{"compound": "AgBGeO₄", "space_group": "I4̄", "method": "DFT (PBEsol)", "bulk modulus [GPa]": 124}
{"compound": "Nb₄Se₃S₃", "space_group": "Pm", "method": "DFT (PBEsol)", "bulk modulus [GPa]": 92}
{"compound": "Mn₂Pt₃Ni₃La₄Si₈", "space_group": "C2", "method": "SevenNet-l3i5 (machine-learned potential)", "bulk modulus [GPa]": 105}
{"compound": "Zn₃Cu₂Ag", "space_group": "P4/mmm", "method": "SevenNet-l3i5 (machine-learned potential)", "remark": "doubtful: it relaxed to a cell whose proportions differ from the given one's by over 8%", "bulk modulus [GPa]": 110}
{"compound": "Ag3AsS4", "space_group": "I-42m", "method": "DFT (PBEsol)", "bulk modulus [GPa]": 65}
{"compound": "V₂Se₃", "space_group": "Cm", "method": "DFT (r2SCAN)", "bulk modulus [GPa]": 62}
{"compound": "Na2LaSbS4", "space_group": "P2/m", "method": "DFT (r2SCAN)", "bulk modulus [GPa]": 44}
{"compound": "In₃Ag₂CuMg₆Ba₃", "space_group": "Fmm2", "method": "PET-OMAD-S (machine-learned potential)", "bulk modulus [GPa]": 36}
{"compound": "BiHfMg", "space_group": "P4/nmm", "method": "PET-OMat-S (machine-learned potential)", "bulk modulus [GPa]": 60}
{"compound": "germanium(IV) sulfide (GeS₂)", "space_group": "P4₂/nmc", "method": "vdW-DF", "bulk modulus [GPa]": 28, "expt.": "GeS2 (amorphous): bulk modulus = 13.5 GPa"}
{"compound": "Au₆BaGe", "space_group": "R3̄m", "method": "DFT (PBEsol)", "bulk modulus [GPa]": 95}
{"compound": "ZnCd₃STeSe₂", "space_group": "Amm2", "method": "DFT (PBEsol)", "bulk modulus [GPa]": 51}
{"compound": "YAsS", "space_group": "Pnma", "method": "PET-MAD-S 1.6 (machine-learned potential)", "bulk modulus [GPa]": 85}
{"compound": "IrPt3Ni3", "space_group": "R-3", "method": "PET-OMat-S (machine-learned potential)", "bulk modulus [GPa]": 223}
{"compound": "BiLi₂CsBr₆", "space_group": "R3̄", "method": "PET-OMat-S+D3(BJ) (machine-learned potential)", "bulk modulus [GPa]": 13}
{"compound": "BiZnBa₂Sb", "space_group": "Cmc2₁", "method": "PET-OMat-S (machine-learned potential)", "bulk modulus [GPa]": 29}
{"compound": "AlGaPd", "space_group": "I4mm", "method": "SevenNet-l3i5 (machine-learned potential)", "bulk modulus [GPa]": 129}
{"compound": "HfCu₂Se₂Te", "space_group": "C2/m", "method": "PET-OMat-S (machine-learned potential)", "bulk modulus [GPa]": 40}
{"compound": "Y2ScAg3S6", "space_group": "P31m", "method": "DFT (r2SCAN)", "bulk modulus [GPa]": 68}
{"compound": "Al₂Ga₃PSb₄", "space_group": "R3m", "method": "DFT (PBEsol)", "bulk modulus [GPa]": 56}
{"compound": "HgMgS₂", "space_group": "Cm", "method": "DFT (r2SCAN)", "bulk modulus [GPa]": 59}
{"compound": "Ga₆N₂As₃Sb", "space_group": "Pmm2", "method": "PET-OMat-S (machine-learned potential)", "bulk modulus [GPa]": 72}
{"compound": "SrPtH4", "space_group": "Immm", "method": "DFT (PBEsol)", "bulk modulus [GPa]": 44}
{"compound": "In₅PAs₂Sb₂", "space_group": "Imm2", "method": "DFT (PBEsol)", "bulk modulus [GPa]": 51}
{"compound": "Sn₈IrCoRu₂Ca₄", "space_group": "Cm", "method": "DFT (PBEsol)", "bulk modulus [GPa]": 80}
{"compound": "Sc₄Te₄Se", "space_group": "C2/m", "method": "MACE-MPA-0 (machine-learned potential)", "bulk modulus [GPa]": 45}
{"compound": "TaV2Co5", "space_group": "I4/mmm", "method": "MACE-MPA-0 (machine-learned potential)", "bulk modulus [GPa]": 190}
{"compound": "Ni₂HfCa", "space_group": "P4/mmm", "method": "optPBE-vdW", "bulk modulus [GPa]": 80}
{"compound": "Cu3AsSe4", "space_group": "P-43m", "method": "DFT (PBEsol)", "bulk modulus [GPa]": 73}
{"compound": "Rh₂IrTa₃", "space_group": "P4/mmm", "method": "PET-MAD-S 1.6 (machine-learned potential)", "bulk modulus [GPa]": 220}
{"compound": "Hf₂FeLiO₆", "space_group": "R3", "method": "hybrid DFT (HSE06)", "bulk modulus [GPa]": 148}
{"compound": "ZnMg₂Si", "space_group": "Amm2", "method": "DFT (PBEsol)", "bulk modulus [GPa]": 59}